{"formula": "loss of one H atom from adsorbed CoH(PF₃)₃ to the surface, forming Co(PF₃)₃* and H*, on Si-terminated CoSi₂(111)", "xc": "rev-vdW-DF2", "remark": "this method missed its lab check", "ETS − EIS, with the adsorbed reactant as initial state [eV]": 0.36}
{"formula": "HF adsorbed on Mo(110), with half a layer of O in threefold hollows (2×1)", "case": "coverage 0.89 per nm², intact", "xc": "r2SCAN+rVV10", "remark": "not checked against measurements; at best metastable, as a reacted form is lower in r2SCAN+rVV10", "adsorbate binding energy Eb (more negative = stronger binding) [eV]": -0.51}
{"formula": "a free-standing (101) film of 8 cation layers cut from polar orthorhombic (Pca21) HfO2", "case": "polar axis c, at +1.5% biaxial strain, with 1 × (OH⁻ added on the positive face and H⁺ added on the negative face) per 37 Å² cell", "xc": "HSE06 on r2SCAN+rVV10 geometries", "remark": "not checked against measurements; sensitive to the arrangement of H", "vacuum level step across the film (positive-polarization side minus negative-polarization side) [eV]": 1.84, "ionisation potential shift relative to the clean slab (measured from the bulk valence band maximum, averaged over the two faces) [eV]": 0.09}
{"formula": "zinc-blende SiGe", "sg": "F-43m", "case": "P on Ge's site next to a vacancy of Si, an ordered alloy, charge -2, spin 1/2, about Cs symmetry, nucleus: Si with 4 Ge at 2.40 to 2.44 Å, 4.44 Å from the atom with the most spin, mean of 2 alike", "xc": "PBEsol on HSE06 geometries", "net unpaired spin inside the atomic Voronoi polyhedron [electrons]": 0.012}
{"formula": "amorphous oxide of In and Zn in the atomic ratio 1:5", "case": "Zn atom (neighbours O at 1.88, 1.88 and 1.94 Å; nearest metal Zn at 2.78 Å; 2.52 Å from the defect) at an O vacancy (charge +2; the missing O was bonded to 4 Zn; nearest metals Zn at 2.1 Å, Zn at 2.5 Å, Zn at 2.6 Å, Zn at 2.7 Å and Zn at 3.7 Å)", "xc": "LAK on r2SCAN geometries", "remark": "such values missed their lab check; a learned potential made the glass; includes a lasting rearrangement of the glass", "zinc-67 quadrupolar coupling C_Q [MHz]": 43.6, "quadrupolar asymmetry parameter ηQ": 0.38}
{"formula": "gaseous CF2ClI", "case": "name: chlorodifluoroiodomethane", "xc": "r2SCAN-D4//ωB97X-D3(BJ)", "remark": "not checked against measurements", "electron affinity (vertical) [eV]": 0.36, "adiabatic electron affinity [eV]": 1.65, "negative-ion vertical detachment energy [eV]": 2.74}
{"formula": "a parallel bilayer of InSe in AbbA AbbA stacking", "case": "sites lettered from the bottom, anions in capitals", "xc": "HSE06-D3(BJ) on r2SCAN+rVV10 geometries", "remark": "not checked against measurements; sensitive to the layer spacing, which this method didn't relax", "total energy relative to the AbbA BccB-stacked bilayer [meV per unit cell]": 138.06}
{"formula": "gas-phase silylation Pt(acac)2 + SiH4 → Pt(SiH3)(acac) + Hacac", "case": "Hacac: acetylacetone (enol), acac: acetylacetonate", "xc": "transition-state theory with Eckart tunneling on PBE0-D3(BJ)//ωB97X-D3(BJ)", "remark": "not checked against measurements; a far lower saddle may exist", "decadic logarithm of the reaction rate constant in cm³ per molecule per second at 100 °C in the high-pressure limit": -27.0, "decadic logarithm of the reaction rate constant in cm³ per molecule per second at 200 °C in the high-pressure limit": -23.8, "decadic logarithm of the reaction rate constant in cm³ per molecule per second at 300 °C in the high-pressure limit": -21.7, "decadic logarithm of the reaction rate constant in cm³ per molecule per second at 400 °C in the high-pressure limit": -20.2}
{"formula": "gaseous dmbd", "case": "name: 2,3-dimethyl-1,3-butadiene", "xc": "r2SCAN-D4//ωB97X-D3(BJ)", "remark": "this method's mean absolute error is over its lab check's limit", "IE_v [eV]": 8.44}
{"formula": "gas-phase dissociative ionization e⁻ + Sn(tBu)(NMe2)2 → Sn(NMe2)2⁺ + tBu + 2 e⁻", "xc": "r2SCAN-D4//ωB97X-D3(BJ)", "remark": "not checked against measurements", "0 K thermochemical threshold energy [eV]": 7.37}
{"formula": "SiO₂/Si₀.₇₅Ge₀.₂₅(001) strained to Si", "case": "Si dangling bond (backed by two Si and one Ge, a centre of the Pb family) near the interface, 0.9 Å into the Si0.75Ge0.25 from interface 1, total charge 0, reaction: Si-H + HCl → Si-Cl + H2", "xc": "r2SCAN+rVV10 + transition-state theory with a kT/h prefactor", "remark": "one path at one site in one model; not checked against measurements", "lg(kf/s⁻¹), ZPE-corrected, at 125 °C": 2.8, "lg(kf/s⁻¹), ZPE-corrected, at 400 °C": 7.2, "base-10 logarithm of the reverse rate constant (s⁻¹) including zero-point energy at 125 °C": -8.6, "base-10 logarithm of the reverse rate constant (s⁻¹) including zero-point energy at 400 °C": 0.4}
{"formula": "clean Ni(111)", "case": "ordered monolayer of the thiol C2H6S (R-SH → RS* + ½ H2, R = ethyl)", "xc": "optB88-vdW on rev-vdW-DF2 geometries", "remark": "not checked against measurements; a small difference, which magnifies errors", "incremental reaction energy per added molecule (3.85 → 4.81 nm⁻², negative if exothermic) [eV]": -1.7, "incremental reaction energy per added molecule (4.81 → 5.50 nm⁻², negative if exothermic) [eV]": -1.9}
{"formula": "gas-phase reaction SiH3(NSi2H6) → SiH(NSi2H6) + H2", "case": "NSi2H6: disilylamido", "xc": "transition-state theory on ωB97M-V//PBE0-D3(BJ)", "remark": "not checked against measurements", "common logarithm of the unimolecular rate coefficient in the high-pressure limit (s⁻¹), 200 °C": -14.6, "common logarithm of the unimolecular rate coefficient in the high-pressure limit (s⁻¹), 300 °C": -9.6, "common logarithm of the unimolecular rate coefficient in the high-pressure limit (s⁻¹), 400 °C": -6.0}
{"formula": "InGaZnO4", "sg": "P2/m", "case": "Ir on Ga's site, Ga and Zn ordered in rows, charge +1, spin 1/2, about Cs symmetry, nucleus: Ga with 5 O at 1.85 to 2.20 Å, 3.43 Å from the atom with the most spin, mean of 2 alike", "xc": "PBEsol on HSE06 geometries", "⁶⁹Ga quadrupolar coupling constant CQ [MHz]": -13.0, "net unpaired spin inside the atomic Voronoi polyhedron [electrons]": 0.014}
{"formula": "hydrogen interstitial defect in amorphous In-Ga-Zn oxide of metal composition In:Ga:Zn = 2:1:2", "case": "sample #3, 161 atoms", "xc": "HSE06", "remark": "a learned potential made the glass; the activation energy is too high, to judge by measurements", "minimax barrier for long-range diffusion starting at the lowest-energy site, charge state +1 [eV]": 1.15}
{"formula": "a Si dangling bond (backed by three C) near the interface of SiO2 on 4H-SiC(11-20)", "case": "0.8 Å into the 4H-SiC from interface 1, Fermi level at the VBM of 4H-SiC, against H2 molecules", "xc": "HSE06", "remark": "one site in one model; not checked against measurements", "defect formation energy from the H-passivated site, charge state +1 [eV]": 0.03, "defect formation energy from the H-passivated site, charge state 0 [eV]": 1.60, "defect formation energy from the H-passivated site, charge state -1 [eV]": 4.42}
{"formula": "gas-phase EI fragmentation SiHF₂Br + e⁻ → [SiHFBr]⁺ + F + 2e⁻", "xc": "PBE0-D3(BJ)//ωB97X-D3(BJ)", "remark": "not checked against measurements", "0 K thermochemical threshold energy [eV]": 14.51}
{"formula": "decomposition of adsorbed CH₂C(O)CHC(C)O to adsorbed CH₂C(O)CHCO and adsorbed atomic carbon on the Co(0001) surface", "xc": "rev-vdW-DF2", "remark": "this method missed its lab check", "ETS − EIS, with the adsorbed reactant as initial state [eV]": 0.93}
{"formula": "gaseous SrH2", "case": "name: strontium dihydride", "xc": "ωB97M-V//ωB97X-D3(BJ)", "change in cation energy upon geometry optimization from the neutral structure (cation rearranges) [eV]": -2.41, "ΔE_relax (anion, neutral geometry → anion geometry) [eV]": -0.08}
{"formula": "the gas-phase ion-pair formation e⁻ + Si(OMe)3(OPh) → Si(OMe)2(OPh)⁺ + OCH3⁻ + e⁻", "xc": "B2GP-PLYP-D3(BJ)//ωB97X-D3(BJ)", "remark": "not checked against measurements", "0 K thermochemical threshold energy [eV]": 9.90}
{"formula": "diamond cubic Si", "sg": "Fd-3m", "case": "Sb on Si's site next to interstitial Cl, net spin 1 μB at charge +1 and 0 μB at charge 0, in a metastable form at charge 0", "xc": "HISS", "remark": "one charge is never the lowest (negative U); the pair isn't bound at some charges; this method missed its lab check", "transition level ε(+/0) measured from the VBM [eV]": 1.06, "transition level ε(+/0) measured down from the CBM [eV]": 0.36}
{"formula": "Zr₅Ni₄Al", "sg": "P4/m", "case": "structure optimized with r2SCAN", "xc": "GGA-PBEsol", "ρ₀λ product along a (constant mean free path approximation) [×10⁻¹⁶ Ω m²]": 25.7, "ρλ along the c axis at constant λ [×10⁻¹⁶ Ω m²]": 13.0, "product of bulk resistivity and electron mean free path ρ0λ (constant λ, conductivity averaged over directions) [×10⁻¹⁶ Ω m²]": 19.4}
{"formula": "SF₄Cl⁻ formation by gas-phase elimination of atomic F from SF₅Cl⁻", "xc": "ωB97M-V//ωB97X-D3(BJ)", "remark": "not checked against measurements", "0 K dissociation energy [eV]": 2.20}
{"formula": "wurtzite-structure Al₀.₇₅Sc₀.₂₅N with 12.5% anion-site occupancy by oxygen and 4.17% charge-compensating metal-site vacancies", "case": "unstressed, disorder represented by a single Al₃₄Sc₁₂N₄₂O₆ quasirandom cell", "xc": "HSE06", "remark": "the same calculation in r2SCAN+rVV10 missed its lab check", "kt2 (electromechanical coupling) [%]": 14.3}
{"formula": "rhodium silicide (RhSi)", "sg": "P2₁3", "case": "randomly distributed Rh vacancies, concentration 12% on the rhodium sublattice, 6.2 per 100 sites overall", "xc": "GGA-PBEsol", "typical spacing from one rhodium atom to the closest other rhodium atom [angstrom]": 2.84, "typical nearest-neighbor distance from Rh to Si [angstrom]": 2.41, "typical spacing from one silicon atom to the closest other silicon atom [angstrom]": 2.81}
{"formula": "α-quartz silica", "sg": "P3₂21", "case": "P-for-Si substitution complexed with a C-for-Si substitution, lowest-energy configuration for each charge state", "xc": "HSE06", "remark": "not checked against measurements", "minimum principal component of the elastic dipole tensor, charge state +1, Fermi level at the valence band maximum (positive for expansion) [eV]": -9.6, "intermediate principal value of the force dipole tensor (elastic dipole, positive for dilation of the crystal) in the +1 charge state, EF at the valence band top [eV]": -8.4, "largest principal value of the elastic dipole tensor in charge state +1 with the Fermi level at the VBM (positive for lattice expansion) [eV]": 0.9}
{"formula": "clean Pt(111)", "case": "MoCl5 adsorbed on a full inhibitor layer of bis(dimethylamino)dimethylsilane (bound by SiMe2(NMe2)2 → SiC6H17N2* + ½ H2; 1.2 per nm²), slab cell with a surface area of 1.67 nm²", "xc": "transition-state theory on r2SCAN+rVV10", "remark": "not checked against measurements; with estimated vibrations", "Ea(molecular desorption, 400 °C) in the Arrhenius rate law [eV]": 3.64, "log10(ν_des / s⁻¹) for desorption of the intact molecule at 400 °C": 18.2, "log10 of the molecular desorption rate constant in s⁻¹ at 250 °C": -16.9, "log10 of the molecular desorption rate constant in s⁻¹ at 400 °C": -9.1, "log10 of the molecular desorption rate constant in s⁻¹ at 550 °C": -4.1}
{"formula": "Si–Si bond breaking by F⁻ attack on SiH₂(OH)-SiF₃ in water (cluster model for Si)", "case": "explicit solvation by 3 further H2O, 1 mol dm⁻³ etchant, by an associative mechanism", "xc": "ωB97M-V/C-PCM//B3LYP-D4", "remark": "this method missed its lab check", "Gibbs energy of the fourth transition state relative to the separated reactants (Si-O forms and H transfer, 25 °C) [kJ/mol]": -8.1, "ΔGPC relative to isolated reactants (T = 25 °C) [kJ mol⁻¹]": -77.3}
{"formula": "gas-phase dissociative electron attachment e⁻ + SnH2(OMe) → SnH(OMe) + H⁻", "xc": "CCSD(T)//ωB97X-D3(BJ)", "remark": "not checked against measurements", "0 K thermochemical threshold energy [eV]": 0.73}
{"formula": "native copper oxide modeled as Cu₂O(100) with 5.6 bridging OH nm⁻²", "case": "reaction O-H* + Ru(tmm)(CO)3 → O-Ru(CO)3(tmm·H)* (Ru(tmm)(CO)3 = tricarbonyl(trimethylenemethane)ruthenium) at a full inhibitor layer of acetic acid (bound by AcOH + OH* → C2H3O2* + H2O; 5.6 per nm²), less one molecule per cell,, slab cell with a surface area of 1.43 nm²", "xc": "optB88-vdW//r2SCAN+rVV10", "remark": "not checked against measurements; other bonds change too", "transition-state energy relative to the separated reactants [eV]": 1.20, "activation barrier relative to the adsorbed state [eV]": 2.06, "ΔETS, inhibited minus uninhibited surface, each at its best site [eV]": 1.03, "energy of the adsorbed products relative to the separated reactants [eV]": 0.73}
{"formula": "P2(a) → 2 P(a) step on a Mo₃Si(110) slab with Si termination", "xc": "rev-vdW-DF2", "remark": "not checked against measurements; a bond is so stretched that an adsorbate may be little more than its pieces", "ΔE_rxn (species adsorbed separately) [eV]": -0.24}
{"formula": "RhH(CO)₄···SiH₂ reactant complex on the gas-phase insertion pathway to Rh(SiH₃)(CO)₄", "case": "S = 0", "xc": "PBE0-D3(BJ)//ωB97X-D3(BJ)", "remark": "not checked against measurements", "ΔH_298 with respect to the isolated reactants [kJ mol⁻¹]": -77.9}